| Compound | Theory | Remark | Result |
|---|---|---|---|
| film of Na$_{3}$AgO$_{2}$(001) [Ibam] on BaSrTi$_{2}$O$_{6}$(110) [I4mm] [perovskite (100)] | r²SCAN+rVV10 with HSE06 band edges | - | valence-band offset (Na$_{3}$AgO$_{2}$ minus BaSrTi$_{2}$O$_{6}$) 0.31 eV; conduction-band offset (Na$_{3}$AgO$_{2}$ minus BaSrTi$_{2}$O$_{6}$) -0.70 eV |
| film of B$_{2}$O$_{3}$(01$\bar{1}$1) [P3$_{1}$21] on BaAgP(10$\bar{1}$0) [P6$_{3}$/mmc] | r²SCAN+rVV10 with HSE06 band edges | - | valence-band offset (B$_{2}$O$_{3}$ minus BaAgP) -6.27 eV; conduction-band offset (B$_{2}$O$_{3}$ minus BaAgP) 1.51 eV |
| film of ZrOS(110) [P2$_{1}$3] on BP(110) [F$\bar{4}$3m] | r²SCAN+rVV10 with HSE06 band edges | - | valence-band offset (ZrOS minus BP) -1.66 eV; conduction-band offset (ZrOS minus BP) -0.13 eV |
| I-42d ZnGeAs2(100) on Fd-3m Si(100), fit 2 | DFT-HSE06 | this method missed its lab check | valence-band offset (ZnGeAs$_{2}$ minus Si) 0.39 eV; conduction-band offset (ZnGeAs$_{2}$ minus Si) 0.31 eV |
| film of Ca$_{4}$Sb$_{2}$O(001) [I4/mmm] on Lu$_{2}$O$_{3}$(100) [Ia$\bar{3}$] | r²SCAN+rVV10 with HSE06 band edges | - | valence-band offset (Ca$_{4}$Sb$_{2}$O minus Lu$_{2}$O$_{3}$) 3.87 eV; conduction-band offset (Ca$_{4}$Sb$_{2}$O minus Lu$_{2}$O$_{3}$) -0.49 eV |
| I4/mmm Bi2O2Se(112) on P4/mmm K2PdCl4(201) | r²SCAN+rVV10 with HSE06 band edges | - | valence-band offset (Bi$_{2}$O$_{2}$Se minus K$_{2}$PdCl$_{4}$) 1.73 eV |
| film of Li$_{2}$Se(110) [Fm$\bar{3}$m] on InGaO$_{3}$(11$\bar{2}$0) [P6$_{3}$/mmc] | r²SCAN+rVV10 with HSE06 band edges | - | valence-band offset (Li$_{2}$Se minus InGaO$_{3}$) 1.64 eV; conduction-band offset (Li$_{2}$Se minus InGaO$_{3}$) 2.02 eV |
| P4/nmm SnO(001) on Pna21 BiInO3(110) | r²SCAN+rVV10 with HSE06 band edges | - | valence-band offset (SnO minus BiInO$_{3}$) 1.38 eV |
| film of XeIF$_{7}$(001) [I4/m] on ZrO$_{2}$(001) [P4$_{2}$/nmc] | r²SCAN+rVV10 with HSE06 band edges | - | valence-band offset (XeIF$_{7}$ minus ZrO$_{2}$) -2.24 eV; conduction-band offset (XeIF$_{7}$ minus ZrO$_{2}$) -3.24 eV |
| film of CrN(100) [Fm$\bar{3}$m] on MgF$_{2}$(101) [P4$_{2}$/mnm] | r²SCAN+rVV10 with HSE06 band edges | - | valence-band offset (CrN minus MgF$_{2}$) 5.83 eV; conduction-band offset (CrN minus MgF$_{2}$) -2.19 eV |
| F-43m InSb(110) on P42/nmc ZrO2(100) | r²SCAN+rVV10 with HSE06 band edges | - | valence-band offset (InSb minus ZrO$_{2}$) 4.01 eV; conduction-band offset (InSb minus ZrO$_{2}$) -1.59 eV |
| film of Ca$_{2}$Sn(101) [Pnma] on RbN$_{3}$(101) [I4/mcm] | r²SCAN+rVV10 with HSE06 band edges | - | valence-band offset (Ca$_{2}$Sn minus RbN$_{3}$) 4.30 eV; conduction-band offset (Ca$_{2}$Sn minus RbN$_{3}$) -0.88 eV |